manganese cobalt silicide Mn5Co6Si (space group No. 71), (001) surface, t_film = 5.9 Å; r2SCAN meta-GGA (remark: doubtful); work function: 4.61 eV
intermetallic La2Sc3 (space group No. 166), (11-20) surface, t_film = 6.8 Å; r²SCAN+SOC; work function: 2.95 eV
yttrium iridium germanide YIr4Ge6 (space group No. 121), (100) surface, t_film = 9.9 Å; HSE06 hybrid DFT; work function: 4.62 eV
ZrCuSn (space group P63mc), (11-20) surface, 8.8 Å film; r²SCAN+D3(BJ)-ATM; work function: 4.30 eV
BaInGa2Ge (space group C2), (100) surface, 4.8 Å film; HSE06 hybrid DFT; work function: 3.75 eV
CuGe2As3 (space group No. 9), (010) surface, t_film = 11.9 Å; DFT (PBEsol); work function: 4.58 eV
intermetallic CaLaInGa (space group No. 216), (110) surface, t_film = 8.0 Å; vdW-DF (remark: doubtful: the cell's symmetry or starting geometry may have kept it from a lower structure); work function: 2.94 eV
intermetallic MnIr2Al4, slab model of the (0001) surface, around 13 Å in thickness, indices relative to the ordered structure's axes, outermost Al exchanged for In; HSE06 hybrid DFT (remark: doubtful); work function: 3.83 eV
V2CGe (space group No. 160), (11-20) surface, t_film = 7.4 Å; r2SCAN meta-GGA; work function: 4.05 eV
In4GeS3 (space group No. 59), (100) surface, t_film = 11.1 Å; DFT (PBEsol); work function: 3.86 eV
tin copper oxide Sn3CuO4, substitutional As impurity at the O site (As_O) (next to 1 Cu) in a sheet, As doping level: 6.25%; r2SCAN meta-GGA (remark: doubtful); work function: 4.91 eV
intermetallic MgHf2Ir3 (space group No. 123), (101) surface, t_film = 12.0 Å; r²SCAN+SOC; work function: 3.66 eV
intermetallic Ag5Sn (space group No. 65), (010) surface, t_film = 18.1 Å; r²SCAN+D3(BJ); work function: 4.16 eV
lanthanum bismuth antimonide LaBi2Sb2 (space group No. 63), (100) surface, t_film = 6.7 Å; r2SCAN meta-GGA; work function: 3.99 eV
intermetallic WCo2Pt (space group No. 119), (100) surface, t_film = 9.1 Å; HSE06 hybrid DFT (remark: doubtful); work function: 4.65 eV
Sc6In2N (space group Fm-3m), (111) surface, 20.6 Å film; DFT (PBEsol); work function: 3.90 eV
intermetallic SrMgPtGa2 (space group No. 44), (100) surface, t_film = 4.4 Å; rev-vdW-DF2; work function: 2.92 eV
WMo2O6 (space group P42/mnm), (100) surface, 4.9 Å film; DFT (PBEsol); work function: 5.00 eV
palladium copper germanide Pd8CuGe2 (space group No. 71), (001) surface, t_film = 5.7 Å; HSE06 hybrid DFT; work function: 5.12 eV
intermetallic Ca2In (space group No. 62), (010) surface, t_film = 5.3 Å; r2SCAN meta-GGA; work function: 2.82 eV
Sc2W2C3 (space group C2/m), (001) surface, 10.3 Å film; WC; work function: 4.38 eV
intermetallic Fe7Ni2, slab model of the (0001) surface, approx. thickness: 7 Å, orientation: {111} (parent cubic basis), substitution: Ru for outermost Fe; optPBE-vdW; work function: 4.53 eV
intermetallic Fe2RhAu, slab model of the (100) surface, ~8 Å thick ({110} of the parent tetragonal lattice), outermost Au replaced by Ag; r2SCAN meta-GGA; work function: 4.49 eV
hafnium tantalum telluride HfTa2Te6 (space group No. 12), freestanding sheet, 1-layer-thick film; HSE06+D3(BJ); work function: 4.71 eV
iridium indium oxide IrInO4 (space group No. 14), (001) surface, t_film = 7.8 Å; r2SCAN meta-GGA (remark: doubtful: the smearing may have much effect on the result); work function: 5.75 eV
intermetallic Zr4IrGa (space group No. 97), (100) surface, t_film = 9.9 Å; r²SCAN-L; work function: 3.27 eV
radium silicide Ra2Si (space group No. 225), (311) surface, t_film = 9.7 Å; HSE06 hybrid DFT; work function: 2.01 eV
intermetallic Ti2Rh3, slab model of the (001) surface, ca. 8 Å thick; DFT-LDA; work function: 4.69 eV
intermetallic Pd5Ni (space group No. 155), (10-10) surface, t_film = 8.1 Å; r²SCAN+rVV10; work function: 4.69 eV
intermetallic Mn3Ga2Al (space group No. 65), (100) surface, t_film = 3.8 Å; HSE06 hybrid DFT; work function: 4.09 eV
TiNiCu2 (space group P21/m), (010) surface, 3.8 Å film; DFT-LDA; work function: 4.55 eV
lanthanum nickel ruthenium germanide LaNiRuGe2 (space group No. 119), (100) surface, t_film = 12.2 Å; DFT-LDA; work function: 3.96 eV